DFT results

| Compound | Symmetry | Theory | Result |
|---|---|---|---|
| NbAuTl2O4 | No. 123 | r²SCAN+rVV10 | atomic volume 16 Å³/atom |
| K4MnO4I | P3m1 | DFT (r2SCAN) | density 2.91 g/cm³; formation energy with respect to competing phases 68 meV atom⁻¹; E<sub>coh</sub> 3.72 eV/atom |